DFT results

bare Rh(111), surface Rh atom (bonded to 9 Rh, and to 2 C of the adsorbate; 0.2 Å above the adsorbate-free surface's top heavy atom) beside intact adsorbed acetylacetone (enol), coverage 1.01 per nm² / r2SCAN+rVV10 / shortest Rh–Rh bond length 2.64 Å / largest bonded Rh–Rh distance 2.83 Å / min. Rh-C bond length (C in adsorbate) 2.12 Å / maximum Rh–C bond distance to the adsorbate 2.17 Å